Relaxed structures from a DFT study of the reaction In(CH3)3(g) + H* → In(CH3)2* + CH4(g) (exchange with a surface group; the molecule's C atom bonds to the surface group's H atom, and the rest of the molecule stays on the surface) at a surface P atom on H-covered InP(001)-2×2

They can include metastable forms and reference structures, such as a clean host or a free molecule. Learned potentials proposed many of the starting structures, and made any amorphous part.

A slab (C3H25In25P32), relaxed in r2SCAN+rVV10 with the first 28 atoms held:
85
Lattice="11.7716 0 0 0 11.7716 0 0 0 27.5" pbc="T T F"
H 0.703 0.703 6
H 6.588 0.703 6
H 2.24 2.24 6
H 8.126 2.24 6
H 5.183 5.183 6
H 11.069 5.183 6
H 0.703 6.588 6
H 6.588 6.588 6
H 2.24 8.126 6
H 8.126 8.126 6
H 5.183 11.069 6
H 11.069 11.069 6
P 1.472 1.472 6.929
P 7.357 1.472 6.929
P 4.414 4.414 6.929
P 10.3 4.414 6.929
P 1.472 7.357 6.929
P 7.357 7.357 6.929
P 4.414 10.3 6.929
P 10.3 10.3 6.929
In 2.943 0 8.4
In 8.829 0 8.4
In 0 2.943 8.4
In 5.886 2.943 8.4
In 2.943 5.886 8.4
In 8.829 5.886 8.4
In 0 8.829 8.4
In 5.886 8.829 8.4
P 4.462 1.456 9.872
P 10.238 1.563 9.882
P 7.45 4.347 9.863
P 1.452 4.463 9.872
P 10.356 7.336 9.874
P 4.346 7.45 9.877
P 1.558 10.237 9.862
P 7.338 10.351 9.865
In 5.919 5.907 11.136
In 0.043 0.03 11.154
In 2.989 2.997 11.226
In 8.896 8.901 11.209
In 5.923 0.033 11.467
In 8.885 3.02 11.537
In 0.041 5.913 11.482
In 2.997 8.912 11.529
P 7.409 7.379 12.527
P 1.534 1.471 12.575
P 4.472 4.466 12.584
P 10.36 10.36 12.593
P 7.389 1.513 13.056
P 10.365 4.47 13.095
P 1.498 7.415 13.062
P 4.467 10.376 13.072
In 6.036 8.674 14.216
In 0.119 2.716 14.27
In 5.671 3.032 14.291
In 3.171 5.84 14.26
In 8.817 6.198 14.278
In 11.568 8.951 14.316
In 9.113 11.769 14.285
In 2.925 0.27 14.365
P 8.152 9.602 15.45
P 2.256 3.701 15.461
P 6.675 5.189 15.451
P 0.733 11.117 15.496
P 5.115 6.766 15.653
P 10.944 0.912 15.824
P 3.828 2.158 15.846
P 9.703 8.036 15.825
H 3.364 9.615 16.048
H 4.912 10.316 16.586
H 1.918 4.058 16.787
H 6.956 4.936 16.815
H 7.774 9.909 16.778
H 1.04 10.795 16.837
C 3.986 9.84 16.921
H 1.885 6.866 17.457
H 3.451 10.551 17.554
In 4.358 7.946 18.017
C 2.524 6.806 18.342
H 2.752 5.757 18.537
H 7.002 8.238 18.73
H 1.958 7.195 19.191
C 6.147 7.791 19.239
H 6.378 6.745 19.448
H 6.008 8.304 20.192

A slab (C3H25In25P32), relaxed in r2SCAN+rVV10 with the first 28 atoms held:
85
Lattice="11.7716 0 0 0 11.7716 0 0 0 27.5" pbc="T T F"
H 0.703 0.703 6
H 6.588 0.703 6
H 2.24 2.24 6
H 8.126 2.24 6
H 5.183 5.183 6
H 11.069 5.183 6
H 0.703 6.588 6
H 6.588 6.588 6
H 2.24 8.126 6
H 8.126 8.126 6
H 5.183 11.069 6
H 11.069 11.069 6
P 1.472 1.472 6.929
P 7.357 1.472 6.929
P 4.414 4.414 6.929
P 10.3 4.414 6.929
P 1.472 7.357 6.929
P 7.357 7.357 6.929
P 4.414 10.3 6.929
P 10.3 10.3 6.929
In 2.943 0 8.4
In 8.829 0 8.4
In 0 2.943 8.4
In 5.886 2.943 8.4
In 2.943 5.886 8.4
In 8.829 5.886 8.4
In 0 8.829 8.4
In 5.886 8.829 8.4
P 4.465 1.454 9.874
P 10.236 1.564 9.882
P 7.451 4.347 9.865
P 1.451 4.463 9.869
P 10.349 7.338 9.874
P 4.351 7.448 9.875
P 1.558 10.239 9.86
P 7.339 10.351 9.868
In 5.922 5.909 11.14
In 0.036 0.025 11.151
In 2.996 3.004 11.219
In 8.894 8.901 11.218
In 5.933 0.037 11.475
In 8.886 3.02 11.541
In 0.034 5.91 11.476
In 2.997 8.909 11.521
P 7.4 7.385 12.541
P 1.517 1.491 12.557
P 4.478 4.465 12.586
P 10.372 10.349 12.601
P 1.498 7.409 13.038
P 7.4 1.515 13.071
P 10.359 4.472 13.104
P 4.465 10.375 13.068
In 6.033 8.685 14.236
In 2.922 0.293 14.316
In 0.118 2.72 14.279
In 5.676 3.041 14.301
In 3.167 5.849 14.25
In 8.809 6.202 14.29
In 11.584 8.93 14.326
In 9.133 11.765 14.293
P 2.265 3.702 15.453
P 6.653 5.213 15.476
P 8.163 9.601 15.454
P 0.77 11.096 15.483
P 5.084 6.787 15.669
P 10.98 0.891 15.832
P 3.827 2.148 15.832
P 9.713 8.034 15.832
H 1.74 7.824 16.216
H 3.94 10.097 16.167
H 1.93 4.044 16.784
H 6.931 4.956 16.84
H 7.799 9.913 16.784
H 1.106 10.777 16.82
C 1.863 7.471 17.246
C 4.338 10.011 17.184
H 5.402 10.259 17.164
H 1.64 6.403 17.278
H 3.83 10.754 17.803
H 1.123 7.989 17.862
In 3.91 7.969 17.892
H 4.756 5.981 19.582
C 4.887 7.063 19.6
H 5.954 7.289 19.591
H 4.463 7.444 20.53

A slab (C2H21In25P32), relaxed in r2SCAN+rVV10 with the first 28 atoms held:
80
Lattice="11.7716 0 0 0 11.7716 0 0 0 27.5" pbc="T T F"
H 0.703 0.703 6
H 6.588 0.703 6
H 2.24 2.24 6
H 8.126 2.24 6
H 5.183 5.183 6
H 11.069 5.183 6
H 0.703 6.588 6
H 6.588 6.588 6
H 2.24 8.126 6
H 8.126 8.126 6
H 5.183 11.069 6
H 11.069 11.069 6
P 1.472 1.472 6.929
P 7.357 1.472 6.929
P 4.414 4.414 6.929
P 10.3 4.414 6.929
P 1.472 7.357 6.929
P 7.357 7.357 6.929
P 4.414 10.3 6.929
P 10.3 10.3 6.929
In 2.943 0 8.4
In 8.829 0 8.4
In 0 2.943 8.4
In 5.886 2.943 8.4
In 2.943 5.886 8.4
In 8.829 5.886 8.4
In 0 8.829 8.4
In 5.886 8.829 8.4
P 4.466 1.453 9.878
P 10.232 1.568 9.875
P 7.449 4.349 9.866
P 1.45 4.468 9.868
P 10.351 7.338 9.877
P 4.352 7.447 9.875
P 1.566 10.232 9.862
P 7.336 10.353 9.869
In 0.035 0.026 11.129
In 5.921 5.912 11.145
In 3.002 3.014 11.215
In 8.885 8.895 11.215
In 5.938 0.041 11.484
In 8.886 3.02 11.542
In 0.031 5.907 11.484
In 3.006 8.901 11.528
P 1.503 1.503 12.534
P 7.41 7.372 12.546
P 4.49 4.459 12.589
P 10.361 10.364 12.579
P 1.508 7.402 13.049
P 7.398 1.521 13.073
P 10.355 4.474 13.106
P 4.474 10.365 13.082
In 6.06 8.674 14.239
In 9.133 0.003 14.282
In 2.915 0.307 14.266
In 0.109 2.72 14.268
In 5.737 3.106 14.332
In 3.179 5.825 14.254
In 8.747 6.14 14.325
In 11.572 8.938 14.278
P 2.266 3.681 15.452
P 8.185 9.601 15.452
P 0.77 11.097 15.451
P 6.728 5.138 15.628
P 5.126 6.748 15.658
P 10.984 0.89 15.823
P 3.84 2.136 15.791
P 9.726 8.023 15.792
H 1.939 4.021 16.786
H 7.822 9.908 16.786
H 1.108 10.776 16.788
In 5.98 5.889 18.049
H 4.284 3.756 18.177
H 8.119 7.577 18.185
C 4.48 4.576 18.867
C 7.342 7.322 18.904
H 3.562 5.144 19.025
H 6.793 8.221 19.183
H 4.812 4.173 19.823
H 7.804 6.902 19.798

A slab (C2H21In25P32), relaxed in r2SCAN+rVV10 with the first 28 atoms held:
80
Lattice="11.7716 0 0 0 11.7716 0 0 0 27.5" pbc="T T F"
H 0.703 0.703 6
H 6.588 0.703 6
H 2.24 2.24 6
H 8.126 2.24 6
H 5.183 5.183 6
H 11.069 5.183 6
H 0.703 6.588 6
H 6.588 6.588 6
H 2.24 8.126 6
H 8.126 8.126 6
H 5.183 11.069 6
H 11.069 11.069 6
P 1.472 1.472 6.929
P 7.357 1.472 6.929
P 4.414 4.414 6.929
P 10.3 4.414 6.929
P 1.472 7.357 6.929
P 7.357 7.357 6.929
P 4.414 10.3 6.929
P 10.3 10.3 6.929
In 2.943 0 8.4
In 8.829 0 8.4
In 0 2.943 8.4
In 5.886 2.943 8.4
In 2.943 5.886 8.4
In 8.829 5.886 8.4
In 0 8.829 8.4
In 5.886 8.829 8.4
P 4.466 1.456 9.887
P 10.245 1.548 9.876
P 7.453 4.344 9.863
P 1.47 4.458 9.874
P 10.357 7.335 9.879
P 4.331 7.456 9.867
P 1.564 10.233 9.864
P 7.329 10.373 9.865
In 5.893 5.898 11.11
In 0.045 0.018 11.153
In 3.022 3.018 11.25
In 8.897 8.921 11.188
In 5.933 0.047 11.505
In 8.891 2.996 11.527
In 0.06 5.908 11.477
In 2.998 8.911 11.543
P 7.308 7.469 12.454
P 1.497 1.515 12.556
P 4.528 4.457 12.627
P 10.377 10.337 12.609
P 7.411 1.524 13.095
P 10.37 4.457 13.057
P 1.537 7.378 13.073
P 4.461 10.374 13.097
In 8.641 6.098 14.063
In 2.929 0.332 14.283
In 0.121 2.732 14.307
In 3.292 5.88 14.314
In 5.952 8.601 14.281
In 11.625 8.927 14.302
In 9.137 11.759 14.295
In 5.78 3.127 14.397
P 8.122 9.58 15.422
P 2.28 3.719 15.457
P 0.777 11.1 15.481
P 9.627 7.953 15.648
P 6.771 5.236 15.659
P 10.979 0.882 15.844
P 3.843 2.165 15.823
P 5.137 6.771 15.863
H 10.486 4.538 16.377
H 1.927 4.041 16.79
H 7.832 9.862 16.779
H 1.115 10.774 16.817
C 10.173 4.671 17.416
In 8.533 6.086 17.479
H 9.866 3.703 17.812
H 11.019 5.044 17.993
H 6.772 7.935 18.401
C 7.538 7.351 18.909
H 8.26 8.018 19.379
H 7.062 6.735 19.671

A slab (C2H21In25P32), relaxed in r2SCAN+rVV10 with the first 28 atoms held:
80
Lattice="11.7716 0 0 0 11.7716 0 0 0 27.5" pbc="T T F"
H 0.703 0.703 6
H 6.588 0.703 6
H 2.24 2.24 6
H 8.126 2.24 6
H 5.183 5.183 6
H 11.069 5.183 6
H 0.703 6.588 6
H 6.588 6.588 6
H 2.24 8.126 6
H 8.126 8.126 6
H 5.183 11.069 6
H 11.069 11.069 6
P 1.472 1.472 6.929
P 7.357 1.472 6.929
P 4.414 4.414 6.929
P 10.3 4.414 6.929
P 1.472 7.357 6.929
P 7.357 7.357 6.929
P 4.414 10.3 6.929
P 10.3 10.3 6.929
In 2.943 0 8.4
In 8.829 0 8.4
In 0 2.943 8.4
In 5.886 2.943 8.4
In 2.943 5.886 8.4
In 8.829 5.886 8.4
In 0 8.829 8.4
In 5.886 8.829 8.4
P 4.464 1.456 9.886
P 10.243 1.548 9.875
P 7.453 4.343 9.862
P 1.47 4.455 9.872
P 10.357 7.335 9.88
P 4.33 7.456 9.865
P 1.563 10.233 9.865
P 7.33 10.372 9.864
In 5.891 5.897 11.109
In 0.043 0.017 11.153
In 8.896 8.92 11.19
In 3.019 3.016 11.251
In 5.931 0.044 11.501
In 8.89 2.994 11.524
In 0.058 5.904 11.474
In 2.997 8.91 11.541
P 7.306 7.467 12.452
P 1.494 1.514 12.556
P 4.524 4.455 12.625
P 10.376 10.335 12.608
P 7.41 1.521 13.091
P 10.368 4.455 13.055
P 1.536 7.374 13.071
P 4.461 10.373 13.095
In 8.641 6.096 14.058
In 2.928 0.33 14.28
In 0.117 2.733 14.308
In 3.289 5.875 14.314
In 5.95 8.599 14.282
In 11.626 8.923 14.301
In 9.134 11.757 14.291
In 5.78 3.121 14.391
P 8.117 9.58 15.42
P 2.278 3.718 15.457
P 0.777 11.096 15.479
P 9.622 7.953 15.644
P 6.77 5.227 15.654
P 10.977 0.878 15.84
P 3.843 2.162 15.819
P 5.138 6.762 15.858
H 10.597 4.675 16.34
H 1.927 4.036 16.791
H 7.83 9.857 16.779
H 1.115 10.779 16.816
C 10.203 4.669 17.358
In 8.55 6.068 17.461
H 9.879 3.657 17.604
H 10.996 4.969 18.043
H 6.723 7.792 18.477
C 7.571 7.288 18.938
H 8.273 8.024 19.329
H 7.21 6.662 19.753

A slab (C2H21In25P32), relaxed in r2SCAN+rVV10 with the first 28 atoms held:
80
Lattice="11.7716 0 0 0 11.7716 0 0 0 27.5" pbc="T T F"
H 0.703 0.703 6
H 6.588 0.703 6
H 2.24 2.24 6
H 8.126 2.24 6
H 5.183 5.183 6
H 11.069 5.183 6
H 0.703 6.588 6
H 6.588 6.588 6
H 2.24 8.126 6
H 8.126 8.126 6
H 5.183 11.069 6
H 11.069 11.069 6
P 1.472 1.472 6.929
P 7.357 1.472 6.929
P 4.414 4.414 6.929
P 10.3 4.414 6.929
P 1.472 7.357 6.929
P 7.357 7.357 6.929
P 4.414 10.3 6.929
P 10.3 10.3 6.929
In 2.943 0 8.4
In 8.829 0 8.4
In 0 2.943 8.4
In 5.886 2.943 8.4
In 2.943 5.886 8.4
In 8.829 5.886 8.4
In 0 8.829 8.4
In 5.886 8.829 8.4
P 4.47 1.446 9.879
P 10.251 1.556 9.875
P 7.455 4.345 9.864
P 1.432 4.472 9.863
P 10.349 7.339 9.886
P 4.343 7.467 9.866
P 1.565 10.235 9.866
P 7.349 10.331 9.872
In 5.933 5.939 11.112
In 0.041 0.016 11.153
In 2.978 3 11.191
In 8.881 8.877 11.253
In 5.941 0.013 11.473
In 8.912 3.016 11.524
In 0.029 5.913 11.5
In 2.998 8.909 11.54
P 4.394 4.558 12.502
P 1.53 1.486 12.564
P 7.41 7.34 12.583
P 10.346 10.374 12.603
P 7.42 1.504 13.021
P 10.355 4.462 13.123
P 1.5 7.414 13.061
P 4.503 10.337 13.103
In 5.785 3.21 14.069
In 2.931 0.253 14.287
In 0.129 2.72 14.279
In 3.253 5.937 14.296
In 6.009 8.567 14.304
In 11.549 8.925 14.289
In 9.118 11.769 14.327
In 8.734 6.099 14.379
P 2.287 3.75 15.422
P 8.15 9.588 15.46
P 0.775 11.088 15.477
P 3.908 2.24 15.645
P 6.641 5.103 15.655
P 11 0.893 15.841
P 9.702 8.018 15.819
P 5.109 6.737 15.86
H 6.834 0.903 16.615
H 8.184 2.04 16.847
H 1.987 4.01 16.781
H 7.811 9.913 16.796
H 1.111 10.766 16.814
C 7.251 1.669 17.273
In 5.823 3.295 17.442
H 7.461 1.222 18.244
H 4.053 5.07 18.451
C 4.597 4.253 18.924
H 3.894 3.536 19.345
H 5.223 4.661 19.717

A slab (C2H21In25P32), relaxed in r2SCAN+rVV10 with the first 28 atoms held:
80
Lattice="11.7716 0 0 0 11.7716 0 0 0 27.5" pbc="T T F"
H 0.703 0.703 6
H 6.588 0.703 6
H 2.24 2.24 6
H 8.126 2.24 6
H 5.183 5.183 6
H 11.069 5.183 6
H 0.703 6.588 6
H 6.588 6.588 6
H 2.24 8.126 6
H 8.126 8.126 6
H 5.183 11.069 6
H 11.069 11.069 6
P 1.472 1.472 6.929
P 7.357 1.472 6.929
P 4.414 4.414 6.929
P 10.3 4.414 6.929
P 1.472 7.357 6.929
P 7.357 7.357 6.929
P 4.414 10.3 6.929
P 10.3 10.3 6.929
In 2.943 0 8.4
In 8.829 0 8.4
In 0 2.943 8.4
In 5.886 2.943 8.4
In 2.943 5.886 8.4
In 8.829 5.886 8.4
In 0 8.829 8.4
In 5.886 8.829 8.4
P 4.464 1.456 9.886
P 10.245 1.547 9.875
P 7.453 4.343 9.862
P 1.469 4.456 9.872
P 10.356 7.335 9.879
P 4.33 7.456 9.865
P 1.563 10.234 9.865
P 7.329 10.373 9.864
In 5.892 5.897 11.109
In 0.045 0.019 11.155
In 8.896 8.92 11.189
In 3.018 3.018 11.251
In 5.931 0.045 11.501
In 8.892 2.994 11.524
In 0.057 5.905 11.475
In 2.998 8.91 11.539
P 7.306 7.468 12.452
P 1.492 1.518 12.56
P 4.524 4.456 12.625
P 10.376 10.336 12.608
P 7.411 1.522 13.091
P 10.368 4.455 13.056
P 1.536 7.374 13.07
P 4.46 10.374 13.094
In 8.639 6.094 14.057
In 2.929 0.332 14.279
In 0.114 2.735 14.314
In 3.288 5.875 14.315
In 5.949 8.599 14.278
In 11.628 8.924 14.297
In 9.134 11.756 14.292
In 5.781 3.124 14.391
P 8.116 9.58 15.419
P 2.279 3.718 15.46
P 0.779 11.095 15.477
P 9.622 7.955 15.64
P 6.768 5.23 15.655
P 10.979 0.874 15.842
P 3.845 2.163 15.819
P 5.137 6.766 15.858
H 10.838 4.921 16.437
H 1.935 4.039 16.795
H 7.83 9.856 16.778
H 1.115 10.775 16.814
H 9.8 3.625 17.074
C 10.199 4.621 17.27
In 8.576 6.052 17.444
H 10.799 4.59 18.179
H 6.74 7.722 18.527
C 7.632 7.263 18.95
H 8.324 8.035 19.283
H 7.345 6.643 19.8
